First-principles data

Crystal & Symmetry & System & Method & Remark & Result \\
\hline
bare (0001) β-Si$_3$N$_4$ & - & surface N atom (bonded to 2 Si, and to Ta of the adsorbate; 0.2 Å below the adsorbate-free surface's top heavy atom) beside intact adsorbed TaCl5, areal coverage of 0.67 per square nanometer & r²SCAN on r²SCAN+rVV10 geometries & the surface is metastable, as it has a lower form; partly dissociated, with a bond stretched by over 18% & atoms-in-molecules (AIM) charge on N in the ground state -1.93 e \\
wurtzite GaN & P63mc & Al on Ga's site next to Li on Ga's site, charge -2 & DFT-r2SCAN & - & net Bader charge of one nitrogen atom located 1.1 Å from the centre of the defect -1.88 e; 2-atom average of the N net atomic charge (Bader) at 2.5 Å from the defect center -1.81 e; 2-atom average of the N net atomic charge (Bader) at 2.6 Å from the defect center -1.65 e; 4-atom average of the Ga net atomic charge (Bader) at 2.7 Å from the defect center 1.60 e; net Bader charge of one nitrogen atom located 3.3 Å from the centre of the defect -1.80 e; net Bader charge of one nitrogen atom located 3.4 Å from the centre of the defect -1.65 e \\